We ran HSE06, on the structure from r2SCAN+rVV10 on MoSe2 (P31m) and found that its ion-clamped dielectric constant from the HSE06 hybrid functional is 16.16. Experimentally, MoSe2 (2H, P63/mmc) has an electronic permittivity of 17.1 (in the basal plane, infrared reflectivity). We ran HSE06, on the structure from PBEsol on PON (Pnma) and found that its ion-clamped dielectric constant from the HSE06 hybrid functional is 2.64. We ran HSE06, on the structure from r2SCAN on ilmenite-type NaNbO3 and found that its ion-clamped dielectric constant from the HSE06 hybrid functional is 3.57. When baddeleyite-type ScOF is calculated with HSE06, on the structure from r2SCAN, the ion-clamped dielectric constant from the HSE06 hybrid functional is 3.26.